Simulation summary

Task: estimate the HSE06-D3(BJ)//r2SCAN+rVV10 result for the reaction O-SiH(NMe2)2* + O3 → O-SiH(NMe2)(NMeCH2-OOOH)* (oxidant's insertion; following O-H* + SiH(NMe2)3 → O-SiH(NMe2)2* + HNMe2; the grafted Si is bonded to one O of the surface) on hydroxylated (101) surface of α-cristobalite SiO$_2$, 4.9 OH nm⁻², all single silanols (1.63 nm² slab cell) (remark: not checked against measurements; a higher saddle may lie on the way; one determinant describes ozone poorly; the saddle covers only a later part of the step; the saddle covers only part of the step; the saddle may be that of another motion).
Answer: reverse reaction barrier 0.99 eV

Task: estimate the HSE06-D3(BJ)//r2SCAN+rVV10 result for the reaction SiH2Cl2(g) → SiH2Cl* + Cl* (dissociative adsorption; SiH2Cl goes to the In adatom and Cl to the In rest atom) at an adatom and the nearest rest atom (bare In and bare In) on clean InN(0001)-2×2 with In adatoms (1.30 nm² cell) (remark: r2SCAN+rVV10 missed its lab check on barriers; a lower path may exist; its electronic state is in doubt; the path was followed in a higher electronic state).
Answer: reverse reaction barrier 1.87 eV

Q: What does rev-vdW-DF2//r2SCAN+rVV10 give for the etch step (*N)3Si(NH2) + HCl(g) → (*N)2SiCl(NH2) + *NH (HCl breaking the Si-N back bond) on (10-10)-oriented β-Si$_3$N$_4$ covered by NH$_2$ and NH species at respective areal densities of 4.5 and 4.5 per nm² (periodic slab with a lateral area of 1.32 nm²) (remark: r2SCAN+rVV10 missed its lab check on barriers; a higher saddle may lie on the way; the saddle covers only a later part of the step; the saddle covers only part of the step)?
A: The activation energy of the reverse reaction is 0.22 eV.

Q: What does HSE06-D3(BJ)//r2SCAN+rVV10 give for the etch step (*Ge)GeF3 + H2O(g) → *GeH + GeF3(OH)(g) (H2O breaking the last Ge-Ge back bond; once the site has reacted with 2 HF) on slab of Ge(111) whose top-layer atoms are each capped with one H (periodic slab with a lateral area of 1.25 nm²) (remark: r2SCAN+rVV10 missed its lab check on barriers; its electronic state is in doubt; may include the relief of strain in an etched pit)?
A: The backward activation energy E$_a$,b (adsorbed products as reference) is 2.04 eV.